Calculated properties

When a Si atom (bonded to 4 F, and to N of the surface) of intact adsorbed SiF4 on bare TiN (100) substrate (coverage 0.86 per nm²) is calculated with r2SCAN ΔSCF on r2SCAN+rVV10 geometries (remark: not checked against measurements), the Si 2p3/2 CLS relative to Si coordinated to 4 F in an isolated SiF4 molecule, with the pre-adsorption surface work function added is -4.98 eV, the initial-state contribution to ΔCEBE(Si 2p3/2) w.r.t. Si bonded to 4 F in an isolated SiF4 molecule, with the work function φ of the adsorbate-free slab added is -1.30 eV and the core-hole screening part of ΔEB(Si 2p3/2) relative to Si coordinated by 4 F in SiF4(g), with the adsorbate-free work function Φ added is -3.68 eV.

When a Si atom (bonded to 4 Cl, and to O of the surface) of intact adsorbed SiCl4 on non-crystalline Al2O3 carrying 7.2 OH per nm² of surface (coverage 0.90 per nm²) is calculated with PBEsol ΔSCF on r2SCAN+rVV10 geometries (remark: not checked against measurements; one small patch, and a learned potential made the glass; the surface is metastable, as it has a lower form; a bond of the surface opens), the Si 2p3/2 XPS peak shift in binding energy, referenced to Si with 4 bonded Cl neighbours in SiCl4 vapour is -1.62 eV.

When a Si atom (in ClH2OSi; bonded to H, O and Cl, and to O of the surface) of the adsorbed product of the step O-SiHCl2* + H2O → O-SiHCl(OH)* + HCl (earlier: SiHCl3 binds at O-H and loses Cl as HCl) on non-crystalline SiO2 carrying 4.1 OH per nm² of surface (coverage 0.69 per nm²) is calculated with PBEsol ΔSCF on r2SCAN+rVV10 geometries (remark: not checked against measurements; one small patch, and a learned potential made the glass; the surface is metastable, as it has a lower form; the product may have lower forms), the Si 2p3/2 core-level shift relative to Si bonded to H and 3 Cl in gas-phase SiHCl3 is -1.04 eV.

We ran r2SCAN ΔSCF on r2SCAN+rVV10 geometries on a Si atom (in C4H11NSi; bonded to H and N, and to 2 Ru and Al of the surface) of reacted SiH3(NEt2) (split into C4H11NSi (on Al and Ru) and 2 × H (on Ru)) on bare RuAl (110) substrate (coverage 1.00 per nm²) (remark: not checked against measurements; other products may be lower) and found that its core-level Si 2p3/2 binding-energy shift (relative to Si bonded to 3 H and N in gaseous SiH3(NEt2), after adding the adsorbate-free surface's work function) is -2.53 eV, its initial-state part of the Si 2p3/2 shift (relative to Si bonded to 3 H and N in gaseous SiH3(NEt2), after adding the adsorbate-free surface's work function) is 0.85 eV and its final-state (screening) part of the Si 2p3/2 shift (relative to Si bonded to 3 H and N in gaseous SiH3(NEt2), after adding the adsorbate-free surface's work function) is -3.38 eV.

We ran r2SCAN ΔSCF on r2SCAN+rVV10 geometries on a Si atom (bonded to 3 H and N; one of 2 alike) of intact adsorbed trisilylamine on non-crystalline InGaZnO4 carrying 6.9 OH per nm² of surface (coverage 0.86 per nm²) (remark: not checked against measurements; one small patch, and a learned potential made the glass; the surface is metastable, as it has a lower form; at best metastable, as a reacted form is lower) and found that its Si 2p3/2 core-level shift with respect to gaseous SiH3(NSi2H6) (its Si bound to 3 H and N) is -1.29 eV, its initial-state part of the Si 2p3/2 shift (relative to Si bonded to 3 H and N in gaseous SiH3(NSi2H6)) is -0.35 eV and its final-state (screening) part of the Si 2p3/2 shift (relative to Si bonded to 3 H and N in gaseous SiH3(NSi2H6)) is -0.94 eV.

When a Si atom (in H7NSi3; bonded to 2 H and N, and to Co of the surface; one of 2 alike) of reacted trisilylamine (split into H7NSi3 (on Co and Si), H (on Co) and H (on Co and Si)) on bare CoSi2(111), ending in a Si-Co-Si trilayer (coverage 0.91 per nm²) is calculated with PBEsol ΔSCF on r2SCAN+rVV10 geometries (remark: not checked against measurements; other products may be lower), the shift in Si 2p3/2 binding energy from that of Si bonded to 3 H and N in SiH3(NSi2H6) vapor, after adding the surface's pre-adsorption work function is -1.52 eV.

When a Si atom (bonded to O and 3 C) of intact adsorbed SiMe3(OMe) on clean Ru(0001) (coverage 0.99 per nm²) is calculated with PBEsol ΔSCF on r2SCAN+rVV10 geometries (remark: not checked against measurements; the hole is probably overscreened in this small cell), the core-level Si 2p3/2 binding-energy shift (relative to Si bonded to O and 3 C in gaseous SiMe3(OMe), after adding the adsorbate-free surface's work function) is 0.03 eV.

When a Si atom (bonded to H and 3 Cl, and to N of the surface) of intact adsorbed SiHCl3 on amorphous Si3N4 with 4.3 NH2 and 4.3 NH per nm² (coverage 0.86 per nm²) is calculated with r2SCAN ΔSCF on r2SCAN+rVV10 geometries (remark: not checked against measurements; one small patch, and a learned potential made the glass; the surface is metastable, as it has a lower form), the Si 2p3/2 core-level shift relative to Si bonded to H and 3 Cl in gas-phase SiHCl3 is -2.68 eV, the initial-state part of the Si 2p3/2 shift (relative to Si bonded to H and 3 Cl in gaseous SiHCl3) is -1.27 eV and the final-state (screening) part of the Si 2p3/2 shift (relative to Si bonded to H and 3 Cl in gaseous SiHCl3) is -1.41 eV.

When a Si atom (in SiH; bonded to H, and to 3 Ir of the surface) of reacted SiH2 (split into SiH (on Ir) and H (on Ir)) on bare Ir(111) (coverage 0.98 per nm²) is calculated with RPBE ΔSCF on r2SCAN+rVV10 geometries (remark: not checked against measurements; other products may be lower), the Si 2p3/2 CLS relative to Si coordinated to 2 H in an isolated SiH2 molecule, with the pre-adsorption surface work function added is -3.42 eV.

We ran r2SCAN ΔSCF on r2SCAN+rVV10 geometries on a Si atom (in H2ISi; bonded to 2 H and I, and to Ta of the surface) of reacted SiH2I2 (split into H2ISi (on Ta) and I (on Ta)) on TaN(100) (cubic, clean, distorted) (coverage 0.65 per nm²) (remark: not checked against measurements; the thin slab distorts; the surface is metastable, as it has a lower form; the slab is probably too thin, so it may be 0.4 eV off; other products may be lower) and found that its ΔBE(Si 2p3/2) vs. Si bonded to 2 H and 2 I in SiH2I2(g) after adding Φ of the adsorbate-free surface is -4.61 eV, its Si 2p3/2 core-level shift excluding final-state screening (vs. Si coordinated to 2 H and 2 I in SiH2I2 gas, adsorbate-free substrate work function added) is -2.25 eV and its final-state (screening) part of the Si 2p3/2 shift (relative to Si bonded to 2 H and 2 I in gaseous SiH2I2, after adding the adsorbate-free surface's work function) is -2.36 eV.

We ran PBEsol ΔSCF on r2SCAN+rVV10 geometries on a Si atom (in C3H9Si; bonded to 3 C, and to O of the surface) of reacted SiMe3Cl (split into C3H9Si (on O) and Cl (on Hf)) on hydroxylated (001) surface of monoclinic HfO2 with 7.6 bridging OH groups per nm² (coverage 0.95 per nm²) (remark: not checked against measurements; other products may be lower) and found that its Si 2p3/2 binding energy shift relative to Si bonded to 3 C and one Cl in gas-phase SiMe3Cl is -1.07 eV.

We ran r2SCAN ΔSCF on r2SCAN+rVV10 geometries on a Si atom (bonded to 3 H, and to Ti of the surface) of intact adsorbed SiH4 on bare, unpassivated (001) surface of the C54 polymorph of TiSi2 (coverage 0.64 per nm²) (remark: not checked against measurements; the thin slab distorts; the surface is metastable, as it has a lower form) and found that its Si 2p3/2 CLS relative to Si coordinated to 4 H in an isolated SiH4 molecule, with the pre-adsorption surface work function added is -3.42 eV, its initial-state contribution to ΔCEBE(Si 2p3/2) w.r.t. Si bonded to 4 H in an isolated SiH4 molecule, with the work function φ of the adsorbate-free slab added is 0.05 eV and its core-hole screening part of ΔEB(Si 2p3/2) relative to Si coordinated by 4 H in SiH4(g), with the adsorbate-free work function Φ added is -3.47 eV.

When a Si atom (bonded to 2 H and 2 Cl, and to N of the surface) of intact adsorbed SiH2Cl2 on Si(100)-(2×1), with one NH2 and one H on each dimer, and every NH2 on the same side of the row (coverage 0.85 per nm²) is calculated with r2SCAN ΔSCF on r2SCAN+rVV10 geometries (remark: not checked against measurements; at best metastable, as a reacted form is lower), the Si 2p3/2 binding energy minus that of Si coordinated by 2 H and 2 Cl in gas-phase SiH2Cl2 is -2.84 eV, the silicon 2p3/2 binding-energy shift due to initial-state effects, relative to Si bonded to 2 H and 2 Cl in an isolated SiH2Cl2 molecule is -1.00 eV and the final-state component of the Si 2p3/2 CLS vs Si bonded to 2 H and 2 Cl in SiH2Cl2(g) is -1.84 eV.

When a Si atom (in C2H6ClSi; bonded to 2 C and Cl, and to Ni of the surface) of reacted SiMe2Cl2 (split into C2H6ClSi (on Al and Ni) and Cl (on Al and Ni)) on bare NiAl(110) (coverage 1.08 per nm²) is calculated with RPBE ΔSCF on r2SCAN+rVV10 geometries (remark: not checked against measurements; other products may be lower), the core-level Si 2p3/2 binding-energy shift (relative to Si bonded to 2 C and 2 Cl in gaseous SiMe2Cl2, after adding the adsorbate-free surface's work function) is -2.98 eV.

We ran r2SCAN ΔSCF on r2SCAN+rVV10 geometries on a Si atom (in Cl2Si; bonded to 2 Cl, and to 3 Rh of the surface; one of 2 alike) of reacted Si2Cl6 (split into 2 × Cl2Si (on Rh) and 2 × Cl (on Rh)) on clean Rh(111) (coverage 1.01 per nm²) (remark: not checked against measurements; other products may be lower) and found that its Si 2p3/2 core-level shift (CLS) referenced to Si with 3 Cl and one Si as neighbors in the free Si2Cl6 molecule, with the surface's pre-adsorption work function added is -3.52 eV, its initial-state part of the Si 2p3/2 XPS chemical shift relative to silicon with 3 Cl and one Si as bonded neighbors in Si2Cl6 vapor (work function of the surface before adsorption added) is -0.78 eV and its Si 2p3/2 final-state shift vs. Si bonded to 3 Cl and one Si in gas-phase Si2Cl6 after addition of the adsorbate-free substrate's work function is -2.74 eV.

When a Si atom (bonded to 3 H, and to 2 Ni and Si of the surface) of intact adsorbed SiH3 on clean (010) face of orthorhombic NiSi (Pnma, shortest axis b) (coverage 0.89 per nm²) is calculated with r2SCAN ΔSCF on r2SCAN+rVV10 geometries (remark: not checked against measurements; the thin slab distorts; the surface is metastable, as it has a lower form; at best metastable, as a reacted form is lower), the Si 2p3/2 CLS relative to Si coordinated to 4 H in an isolated SiH4 molecule, with the pre-adsorption surface work function added is -2.24 eV, the initial-state contribution to ΔCEBE(Si 2p3/2) w.r.t. Si bonded to 4 H in an isolated SiH4 molecule, with the work function φ of the adsorbate-free slab added is 1.42 eV and the core-hole screening part of ΔEB(Si 2p3/2) relative to Si coordinated by 4 H in SiH4(g), with the adsorbate-free work function Φ added is -3.66 eV.

We ran HSE06 ΔSCF on r2SCAN+rVV10 geometries on a Si atom (in C3H9Si; bonded to 3 C, and to N of the surface) of the adsorbed product of the step N-H* + SiMe3(NMe2) → N-SiMe3* + HNMe2 on GaN(10-10) fully covered with Ga-NH2 and N-H groups (one NH2 per top Ga, one H per top N) (coverage 1.01 per nm²) (remark: not checked against measurements; the product may have lower forms) and found that its ΔBE(Si 2p3/2) vs. Si bonded to N and 3 C in Me3SiNMe2(g) is -1.21 eV.

We ran PBEsol ΔSCF on r2SCAN+rVV10 geometries on a Si atom (in Cl2Si; bonded to 2 Cl, and to 3 Co of the surface) of reacted SiHCl3 (split into Cl2Si (on Co), H (on Co) and Cl (on Co)) on clean Co(0001) (coverage 1.19 per nm²) (remark: not checked against measurements; other products may be lower) and found that its ΔBE(Si 2p3/2) vs. Si bonded to H and 3 Cl in SiHCl3(g) (adsorbate-free surface work function added) is -3.84 eV.

When a Si atom (bonded to 3 Cl and Si) of intact adsorbed Si2Cl6 on bare MgO (100) substrate (coverage 0.71 per nm²) is calculated with r2SCAN ΔSCF on r2SCAN+rVV10 geometries (remark: not checked against measurements; a bond of the surface opens), the Si 2p3/2 core-electron binding energy shift (ΔCEBE) relative to Si bound to 3 Cl and Si in an isolated Si2Cl6 molecule is -2.03 eV, the initial-state contribution to the Si 2p3/2 core-level shift relative to Si bonded to 3 Cl and Si in gas-phase Si2Cl6 is -1.09 eV and the ΔBE_final-state(Si 2p3/2) vs. Si bonded to 3 Cl and Si in Si2Cl6(g) is -0.94 eV.

We ran r2SCAN ΔSCF on r2SCAN+rVV10 geometries on a Si atom (in C3H9Si; bonded to 3 C, and to N of the surface) of the adsorbed product of the step SiMe3(NMe2) → SiMe3* + NMe2* on bare AlN (10-10) substrate (coverage 1.08 per nm²) (remark: not checked against measurements; the product may have lower forms) and found that its ΔBE(Si 2p3/2) vs. Si bonded to N and 3 C in Me3SiNMe2(g) is -0.10 eV, its initial-state part of the Si 2p3/2 shift (relative to Si bonded to N and 3 C in gaseous SiMe3(NMe2)) is 1.19 eV and its final-state (screening) part of the Si 2p3/2 shift (relative to Si bonded to N and 3 C in gaseous SiMe3(NMe2)) is -1.29 eV.

We ran r2SCAN ΔSCF on r2SCAN+rVV10 geometries on a Si atom (bonded to 3 H and N, and to 3 Cu of the surface; one of 2 alike) of intact adsorbed trisilylamine on bare Cu(111) (coverage 1.14 per nm²) (remark: not checked against measurements) and found that its shift in Si 2p3/2 binding energy from that of Si bonded to 3 H and N in SiH3(NSi2H6) vapor, after adding the surface's pre-adsorption work function is -1.48 eV, its initial-state part of the Si 2p3/2 shift (relative to Si bonded to 3 H and N in gaseous SiH3(NSi2H6), after adding the adsorbate-free surface's work function) is 1.63 eV and its final-state (screening) part of the Si 2p3/2 shift (relative to Si bonded to 3 H and N in gaseous SiH3(NSi2H6), after adding the adsorbate-free surface's work function) is -3.11 eV.